PBEsol+SOC gives TaMnRh₆ in P4/mmm, No. 123 a density of states within about 0.2 eV of the Fermi level of 0.944 states/eV per atom, a largest spin moment on one atom of 3.122 μB and a largest orbital moment on one atom, in size of 0.043 μB.
PBEsol gives Nb₃V₅Ag in Imm2, No. 44 a computed band gap of 0.00 eV.
r2SCAN+D3(BJ) gives VSnSe₂Te₂ in P2/m, No. 10 (remark: not the ground state; doubtful: it relaxed to a cell whose proportions differ from the given one's by over 8%) a bulk modulus of 28 GPa.
r2SCAN predicts that Cs2NaTbCl6 in Fm-3m has a volume of 31.2 Å³ per atom.
MN12-SX predicts that Hf4CN in Cmmm has a computed band gap of 0.00 eV.
PBEsol gives RuCo₅ in P6̄2m, No. 189 a density of states within about 0.2 eV of the Fermi level of 1.472 states/eV per atom, a spin polarisation near the Fermi level of 13.60 %, a largest spin moment on one atom of 1.285 μB, a magnetocrystalline anisotropy (positive for an easy axis) of -0.020 meV/atom, a magnetocrystalline anisotropy per volume (positive for an easy axis) of -0.293 MJ/m³ and an orbital moment of the most magnetic element of 0.045 μB.
PBEsol gives FeNi₅ in Cmmm, No. 65 (uniaxial [001] strain of +1.5%) a volume of 10.6 Å³ per atom.
PBEsol gives Zn₇Se₆Te in R3m, No. 160 a volume of 23.2 Å³ per atom.
N12 gives Sr₂CaB₂Se₆ in C2/m, No. 12 (using the Ba₂CaB₂Se₆ cell parameters) a hole mass (harmonic mean over directions) of 0.625 m_e.
PBEsol predicts that Na4TiVF10 in C2/m has a mean distance from the Na site to its 6 nearest neighbours of 2.396 Å.
PET-OMat-S (machine-learned potential) predicts that MnGe4Se5 in I4 (remark: not the ground state) has an elastic constant C11 of 104.4 GPa, an elastic constant C12 of 19.54 GPa, an elastic constant C13 of 11.22 GPa, an elastic constant C33 of 62.30 GPa and an elastic constant C44 of -16.70 GPa.
r2SCAN gives Na₃Ba₃Sb₂Bi in P6̄2m, No. 189 (external pressure of 3 GPa) a mean electron mass of 0.28 electron masses.